Simulation summary

PBEsol ΔSCF on r2SCAN+rVV10 geometries gives a C atom (in CH3; bonded to 3 H, and to Al of the surface; one of 2 alike) of reacted InMe3 (split into CH3In (on O) and 2 × CH3 (on Al)) on Al2O3(0001) (α phase, clean surface) (coverage 0.73 × 10¹⁴ cm⁻²) (remark: not checked against measurements; other products may be lower) a C 1s core-electron binding energy shift (ΔCEBE) from C attached to 3 H and one In in gaseous Me3In of -1.07 eV.
HSE06 ΔSCF on r2SCAN+rVV10 geometries predicts that a C atom (in C8H12HfNO2; bonded to 3 H and N; one of 2 alike) of the adsorbed product of the step O-Hf(C5H5)(NMe2)2* + HCOOH → O-Hf(C5H5)(NMe2)(O2CH)* + HNMe2 (earlier: HfCp(NMe2)3 binds at O-H and loses NMe2 as HNMe2) on OH-terminated α-cristobalite SiO2(101) bearing 4.9 single Si–OH groups per square nanometer (coverage 0.61 × 10¹⁴ cm⁻²) (remark: not checked against measurements; the product may have lower forms) has a C 1s core-level shift relative to C bonded to 3 H and one N in gas-phase CpHf(NMe2)3 of 0.12 eV.
r2SCAN ΔSCF on r2SCAN+rVV10 geometries predicts that a C atom (in C9H9O3Ru; bonded to 3 C and Ru, and to Ru of the surface) of the adsorbed product of the step Ru(dmbd)(CO)3 → C9H9O3Ru* + H* (Ru(dmbd)(CO)3 dissociates at a C-H bond of one of the diene's methyls; dmbd = 2,3-dimethylbutadiene) on bare Ru(0001) surface (coverage 0.99 × 10¹⁴ cm⁻²) (remark: not checked against measurements; the product may have lower forms) has a core-level C 1s binding-energy shift (relative to C bonded to 3 C and Ru in gaseous Ru(dmbd)(CO)3, after adding the adsorbate-free surface's work function) of -0.94 eV, an initial-state part of the C 1s shift (relative to C bonded to 3 C and Ru in gaseous Ru(dmbd)(CO)3, after adding the adsorbate-free surface's work function) of 1.41 eV and a final-state (screening) part of the C 1s shift (relative to C bonded to 3 C and Ru in gaseous Ru(dmbd)(CO)3, after adding the adsorbate-free surface's work function) of -2.35 eV.